First-principles data

Formula; Symmetry; System; Theory; Remark; Result; measured
Nb5Mo; P4/mmm; -; HISS; -; DOS near EF (about ±0.2 eV) 0.967 states/eV per atom; -
NbPtAg4; No. 10; -; rev-vdW-DF2; -; DOS near EF (about ±0.4 eV) 0.656 states/eV per atom; -
WAs2; No. 12; substitutional Zn impurity at the W site, 1 of 12 replaced; LDA; doubtful: it includes the strain energy of another functional's geometry; substitutional energy 1.30 eV; -
Cu2PS4; No. 121; -; HISS; doubtful: it relaxed to a cell whose proportions differ from the given one's by over 8%; DOS near EF (about ±0.4 eV) 0.482 states/eV per atom; -
HfWN(11-20) surface; No. 156; t_film = 7.8 Å; HSE06; -; DOS near EF (about ±0.2 eV) 0.377 states/eV per atom; -
L12 TiPt3; No. 221; substitutional Zn impurity at the Ti site, 1 of 8 replaced; vdW-DF3-opt2; doubtful; DOS near EF (about ±0.4 eV) 0.457 states/eV per atom; -
Mg3Ag2Ga9; No. 12; -; PBEsol; doubtful; DOS near EF (about ±0.4 eV) 0.283 states/eV per atom; -
Ba2MgBi2(100) surface; No. 36; t_film = 9.9 Å; HSEsol; doubtful: it includes the strain energy of another functional's geometry; surface energy σ 0.66 J/m^2; -
Hf4Nb2Al3C3; No. 15; -; PET-OMAD-S (machine-learned potential); -; "G_Hill 94.40 GPa; modulus of elasticity (Hill average) 230.8 GPa; ν_VRH 0.222"; -
KTbS2; No. 166; substitutional Sr impurity at the Tb site, 1 of 7 replaced; PBEsol; -; "cell length a 4.037 Å; unit-cell parameter c 21.69 Å; mean distance between the dopant and its 6 nearest neighbours 2.919 Å; per-atom volume change ΔV/V0 1.067 %"; -
Ba2PtSi; No. 160; -; SevenNet-0 (machine-learned potential); -; volume 37.0 A^3/atom; -
SrCaAuSi3; Fmmm; neutral Ca vacancy, 24-atom cell, from the pure elements; HSE06; doubtful: it includes the strain energy of another functional's geometry; defect formation energy 3.44 eV; -
tetragonal SrMoO4; -; substitutional Er impurity at the Mo site, 1 of 4 replaced; r²SCAN; -; "calculated widest band gap in the vicinity of the Fermi level 1.139 eV; calculated energy gap between occupied and unoccupied states 0.746 eV"; -
L12 Ni3Ge; Pm-3m; Si substituting for Ni, 1 in 24; r2SCAN+rVV10+SOC; -; DOS near EF (about ±0.4 eV) 0.559 states/eV per atom; -
RhIn2(311) surface; No. 225; t_film = 11.4 Å; r2SCAN+SOC; -; surface energy σ 1.25 J/m^2; -
Ti2Ni; I4/mcm; neutral N interstitial, 24-atom cell, Ni-rich; r2SCAN+rVV10; doubtful: a label or description may not fit the structure that was computed; defect formation energy -2.66 eV; -
HfNb2Mo(110) surface; No. 123; t_film = 9.1 Å; r²SCAN; -; surface energy σ 2.11 J/m^2; -
Al3PAs2; No. 5; -; PBEsol+D3(BJ); -; "calculated widest band gap in the vicinity of the Fermi level 1.203 eV; calculated energy gap between occupied and unoccupied states 1.203 eV"; -
SiO2; No. 182; substitutional Au impurity at the Si site, 1 of 12 replaced; evGW@r2SCAN; doubtful; calculated widest band gap in the vicinity of the Fermi level 4.167 eV; undoped SiO2 (hexagonal, P3121): band gap 8.9 eV (direct)
PdTe2; Pnma; neutral Pd vacancy, 24-atom cell; r2SCAN+SOC; -; DOS near EF (about ±0.4 eV) 0.464 states/eV per atom; -
La5Ag2In; No. 140; -; r2SCAN+SOC; -; DOS near EF (about ±0.4 eV) 1.214 states/eV per atom; -
PdAl2; No. 225; -; rMGGAC; -; "DOS near EF (about ±0.2 eV) 0.369 states/eV per atom; average Fermi velocity 11.07 10⁵ m/s"; -
RuCuAl4; No. 139; substitutional Ag impurity at the Ru site, 1 of 4 replaced; LDA; -; DOS near EF (about ±0.4 eV) 0.408 states/eV per atom; -
ordered W0.4Mo0.6Se2; No. 8; 2D sheet, 2L; rVV10; doubtful; ionization potential (IP) 5.15 eV; -